Calculated properties

## trigonal Ru$_{3}$Co$_{6}$Cu$_{5}$ (space group P3m1), Rh substitutional on Co (Rh$_{\mathrm{Co}}$) (site 5 of 6), x_Rh = 16.7%
DFT (r2SCAN) results
remark: doubtful
cell spin magnetic moment: 10.26 μB

## MgMoN2 (space group P63/mmc), Fe substituting for Mo, 1 in 8
DFT (r2SCAN) results
remark: doubtful: the moment doesn't fit the electron count, so bands are partly filled on this k-mesh
calculated E$_{LUMO}$ − E$_{HOMO}$: 0.000 eV

## orthorhombic GaAl$_{3}$PSb$_{3}$ (space group Amm2)
DFT (r2SCAN) results
calculated max. energy gap near E$_{F}$: 0.613 eV
calculated E$_{LUMO}$ − E$_{HOMO}$: 0.613 eV

## orthorhombic HfZrCoNi (space group Amm2)
PET-OMat-S (machine-learned potential) results
remark: without LO-TO splitting
highest phonon wavenumber at q = 0 (without LO–TO splitting): 210 1/cm

## tetragonal Au$_{4}$Cu$_{4}$Sn (space group I4/m)
vdW-DF2 results
remark: doubtful: it includes the strain energy of another functional's geometry
formation energy: 0.19 eV per atom

## orthorhombic Ni$_{2}$SnSb (100) (space group Pmmn), film 11.9 angstroms in thickness
DFT (LDA) results
near-Fermi-level density of states (DOS, window half-width ≈ 0.2 eV): 0.601 states/eV per atom

## L12 PtNi$_{3}$ (space group Pm-3m), Rh substitutional on Ni (Rh$_{\mathrm{Ni}}$), sublattice concentration 1/24
BEEF-vdW results
remark: doubtful: it includes the strain energy of another functional's geometry
ΔE$_{sub}$: 0.17 eV

## LaIrAs2 (space group R-3m), (11-20) surface, 8.1 Å film
hybrid DFT (HSE06) results
remark: doubtful: it includes the strain energy of another functional's geometry
surface energy γ: 1.21 J/m²

## monoclinic LaBrI$_{2}$ (001) (space group P2$_{1}$/m), film 22.5 angstroms in thickness
hybrid DFT (HSE06) results
valence band maximum below the vacuum level: 7.11 eV

## orthorhombic ZrMoSi (space group Pnma), W substitutional on Mo (W$_{\mathrm{Mo}}$), x_W = 25%
DFT (r2SCAN) results
near-Fermi-level density of states (DOS, window half-width ≈ 0.4 eV): 0.422 states/eV per atom

## tetragonal Hf$_{2}$Sn (101) (space group I4/mcm), film 12.9 angstroms in thickness
DFT-PBEsol results
near-Fermi-level density of states (DOS, window half-width ≈ 0.2 eV): 0.593 states/eV per atom

## CuV2F12 (space group P-1)
PBEsol+DMFT results
maximum long-time d-shell magnetic moment in the paramagnetic phase: 0.967 μB
largest instantaneous d-shell moment m$_{inst}$: 0.993 μB